First-principles data

Formula  Symmetry  Functional  Elastic constant (C11) [GPa]  Elastic constant (C12) [GPa]  Elastic constant (C13) [GPa]  Elastic constant (C22) [GPa]  Elastic constant (C23) [GPa]  Elastic constant (C33) [GPa]
IrMg4La  Pmma  r2SCAN meta-GGA  59.3  49.2  35.1  79.6  34.5  91.5